Calculated properties

* rhombohedral V2CoNiSi8 in R3m, (0001) in-plane biaxial strain of +1%: PET-MAD-S 1.6 (machine-learned potential) strain-induced change in total energy 2.347 meV/atom, avg. in-plane stress (+ = tension) 2.596 GPa
* orthorhombic Hf3ZrO8 in Amm2, -1.6% strain applied along the [010] axis: PET-OMAD-S (machine-learned potential) strain-induced change in total energy 2.210 meV/atom, uniaxial stress (+ tensile, − compressive) -4.071 GPa